| compound | case | theory | remark | C_Q (e²qQ/h) of ¹⁷O [MHz] | quadrupolar asymmetry parameter η_Q |
|---|---|---|---|---|---|
| amorphous phase of InGaZnO4 (270 K/ps quench) | O atom (neighbours Ga at 1.82 Å (which has 4 O), In at 2.02 Å (5 O), Zn at 2.05 Å (4 O); 2.55 Å from the defect) at interstitial H (charge -1; as H on metal; nearest metals Zn at 1.7 Å, In at 2.0 Å, Zn at 2.1 Å, Ga at 2.7 Å and Ga at 3.4 Å) | HSE06 on r2SCAN geometries | such values missed their lab check; a learned potential made the glass; usually not the lowest form at this charge | 6.04 | 0.27 |